compound & case & theory & remark & O 1s core-level binding energy shift relative to the O average in the defect-free film [eV] \\
\hline
low-density amorphous structure of InGaZnO$_4$ at 5.24 grams per cubic centimetre & O atom (neighbours Ga at 1.83 Å (which has 4 O), In at 2.09 Å (5 O), In at 2.19 Å (5 O)), quenched, defect-free, sample ID 4 & LAK ΔSCF on r²SCAN geometries & not checked against measurements; a learned potential made the glass & -0.06 \\